Computed values

1. monoclinic Sn2WO5 (No. 14): r2SCAN+rVV10 atomic volume 16.4 Å³/atom
2. hexagonal Fe6Ga2B(10-10) surface (No. 189), Fe-terminated, with Ga beneath: r²SCAN m_loc of the uppermost Fe sites 2.89 μB
3. Y4C7 (P21/c), (100) surface, ending in C over C (out of YC), Y (out of YC), C, 2 Y, C, C (out of YC), Y (out of YC) and 2 C: r²SCAN Δz of surface C (positive away from the slab center) -0.25 angstrom
4. wurtzite AlSb(10-10) surface (No. 186), AlSb-terminated, with AlSb beneath, from the bulk band edges: r2SCAN+rVV10 ionization potential (IP) 4.98 eV; vs experimental value: AlSb (F-43m): ionisation energy = 5.2 eV
5. monoclinic Ba2SrMoO6(11-1) surface (No. 12), O-terminated, with SrMoO2 beneath, from the bulk band edges: r²SCAN conduction band minimum below the vacuum level 2.88 eV
6. monoclinic LaTaO4 (No. 14), lanthanum antisite on the tantalum site (LaTa): r2SCAN with HSE06 band edges (remark: further charges may be stable) number of unpaired electrons in the 0 charge state 0.00, number of unpaired electrons in the -1 charge state 1, number of unpaired electrons in the -2 charge state 0.00
7. tetragonal IrAu4Zn5(100) surface (No. 123), IrAu4-terminated, with 5 Zn beneath: r²SCAN electron work function 4.93 eV
8. TiO2, diffusion of interstitial iron, rutile, 3+ charge state, unpaired electrons: 3: HSE (remark: The test that the top is a first-order saddle didn't settle; If the spin changes on the way, to 5 unpaired electrons, the barrier in r2SCAN could be as low as 0.20 eV; In HSE06 the form with 5 unpaired electrons is 0.30 eV lower, and its own barrier is 0.24 eV; this method missed its lab check) migration energy Em parallel to [0 0 1] 0.71 eV
9. KNiPO4·H2O (Pmn21), (010) surface, ending in K over O: r2SCAN+U Δz of surface K (positive away from the slab center) -0.31 angstrom
10. tetragonal SrCuTeF (No. 129), interstitial hydrogen (H(i)): r2SCAN with HSE06 band edges ZPL energy for electron capture by the 0 charge state 1.67 eV, E_rel (e⁻ capture at q = 0) 0.37 eV, mean energy of the phonons coupled to electron capture by a center of charge 0 68 meV, classical energy barrier to non-radiative electron capture by the defect in charge state 0 1.15 eV, photoluminescence peak energy for radiative recombination of a conduction-band electron with the defect in charge state 0 1.30 eV, free-to-bound emission linewidth at 300 K (electron capture in charge state 0) 0.40 eV
11. YCo3O6 (C2/m), (010) surface, ending in CoO2 over YCoO2: r2SCAN+U Δz of surface O (positive away from the slab center) -0.04 angstrom, Δz of surface Co (positive away from the slab center) -0.11 angstrom
12. D019 WIr3 (P63/mmc), neutral W vacancy, W-rich: r²SCAN ΔEf 2.26 eV
13. α-quartz SiO2 (No. 154), germanium–germanium complex (GeSi–GeSi): PBE0 (remark: Ge_Si–Ge_Si(-2) has rearranged away from the named sites; some electrons of Ge_Si–Ge_Si(-2) may be the host's own; the host may rearrange around Ge_Si–Ge_Si(-2)) pairing energy ((Ge(Si)–Ge(Si))[2-] formed from Ge(Si)[-] + Ge(Si)[-], isolated defects minus complex) 0.40 eV
14. hexagonal CuSCN (No. 186), sulfur-site arsenic (AsS): r2SCAN with HSE06 band edges (remark: further charges may be stable) (0/-) acceptor level above the valence band 1.28 eV, (0/-) acceptor level below the conduction band 1.92 eV
15. T′-La2PdO4(101) surface (No. 139), terminated by half a plane of PdO, with O beneath: r²SCAN scalar surface stress ½ Tr f (positive if tensile) 0.7 N/m
16. BaCa(CO3)2 (P21/m), (100) surface, ending in 3 O over Ca, from the bulk band edges: r²SCAN conduction band minimum below the vacuum level 0.56 eV